compound; space group; system; functional; remark; result
Na2TiCrSe4; P2/m; -; DFT-PBEsol; -; "electronic DOS in a window of about ±0.4 eV centered on the Fermi energy 0.434 states/eV per atom; spin polarisation in the vicinity of the Fermi level 66.35 %; largest on-site spin moment 2.908 μB"
Ta3Nb3GaPt; R-3; 2 + 2 superlattice; DFT-PBEsol; -; E_f -0.3 eV per atom
La2TaNbO8; Cm; m/n superlattice, m = 1, n = 1; DFT (r2SCAN); doubtful; reciprocal of the direction-averaged inverse hole effective mass 2.615 mₑ
Sc4AuCuAgCd; R-3m; 2 + 2 superlattice; r2SCAN+D3(BJ); -; electronic DOS in a window of about ±0.4 eV centered on the Fermi energy 0.749 states/eV per atom
TiCo; Pm-3m; -; PBEsol+DMFT; -; "highest long-lived on-site d-electron moment in the paramagnetic (PM) phase 0.426 μB; largest instantaneous d-electron local moment 1.625 μB; quasiparticle mass enhancement factor m*/mb 1.586"
Zn2SeS; P-4m2; m/n superlattice, m = 1, n = 1; DFT (r2SCAN); -; volume 21 Å³/atom
HfZrTiN; Cm; m/n superlattice, m = 1, n = 1; DFT (r2SCAN); -; volume 16 Å³/atom
Fe4Co2SiGe; Pmn21; m/n superlattice, m = 2, n = 2; PET-OMat-S (machine-learned potential); -; bulk elastic modulus 215 GPa
GeSeS; P21/c; m/n superlattice, m = 2, n = 2; HSE12s; -; calculated band gap 2.8 eV
ZrVCN; Pmma; -; SevenNet-0 (machine-learned potential); -; bulk elastic modulus 276 GPa
HfNbPt2Ge2; Pmn21; -; PET-MAD-S 1.6 (machine-learned potential); -; E_f -0.8 eV per atom
Zr2CoNiGe2; Pmc21; 1 + 1 superlattice; SevenNet-0 (machine-learned potential); -; bulk elastic modulus 156 GPa